r²SCAN predicts that BaFe3As3 in No. 11 has a bulk modulus B of 51 GPa.

r²SCAN gives Pb2Zr3O8 in No. 12 a bulk modulus B of 70 GPa.

r²SCAN gives Zr5Pb3Sn in P63/mcm a bulk modulus B of 104 GPa.

r²SCAN gives Mg5Zn6 in No. 65 a bulk modulus B of 60 GPa.

r²SCAN gives Ag16Hg8PtGe7O32 in No. 1 a bulk modulus B of 54 GPa.

r²SCAN predicts that Gd4Te7 in No. 115 has a bulk modulus B of 58 GPa.

r²SCAN predicts that NdB6 in No. 221 has a bulk modulus B of 182 GPa. Measurements on it find a bulk modulus of 205 GPa (200 K, from elastic constants).

r²SCAN gives SrCa2O3 in No. 164 a bulk modulus B of 107 GPa.

GGA-PBEsol predicts that Ta3Al2C in No. 213 has a bulk modulus B of 219 GPa.

r²SCAN predicts that Ca24Hf3NbO32 in No. 123 has a bulk modulus B of 109 GPa.

r2SCAN+rVV10 gives Sm3GaO6 in No. 36 a bulk modulus B of 149 GPa.

r2SCAN+U predicts that FeW7(P2O7)8 in No. 2 has a bulk modulus B of 59 GPa.